{"compound": "Ge₃Se₂Te", "space_group": "P2₁/m, monoclinic", "system": "(010) slab, film thickness 6.1 Å", "method": "HSE", "theoretical band gap [eV]": 0.7}
{"compound": "GaMn₃N", "space_group": "R3̄m, rhombohedral", "lab value": "GaMn3N (cubic, Pm-3m): ordered moment = 2.34 μB (for Mn, 4.2 K)", "method": "GGA-PBEsol", "largest spin moment on one atom [μB]": 0.897}
{"compound": "MgCd3SeTe3", "space_group": "Amm2", "method": "HSE", "theoretical widest gap near the Fermi level [eV]": 1.550, "theoretical gap between filled and empty levels [eV]": 1.550}
{"compound": "Rh₄MgGe₆", "space_group": "I4̄2m, tetragonal", "system": "(001) slab, film thickness 13.6 Å", "method": "r2SCAN+SOC", "density of states within about 0.2 eV of the Fermi level [states/eV per atom]": 0.323}
{"compound": "Mo₃Nb₅", "space_group": "P4/mmm, tetragonal", "method": "r²SCAN", "density of states within about 0.2 eV of the Fermi level [states/eV per atom]": 0.816}
{"compound": "Al₂Ga₃PAs₄", "space_group": "Cm, monoclinic", "system": "(010) slab, film thickness 6.0 Å", "method": "HSE", "ionization potential [eV]": 5.7}
{"compound": "HfPdSi", "space_group": "P-62m", "system": "(10-10) surface, 18.9 Å film", "method": "HSE", "theoretical band gap [eV]": 0.0}
{"compound": "Cr₃V₁₃", "space_group": "Amm2, orthorhombic", "system": "neutral vanadium-on-chromium antisite defect (next to 1 Cr and 7 V), 32-atom supercell, Cr-rich conditions", "method": "r²SCAN", "formation energy [eV]": -0.2}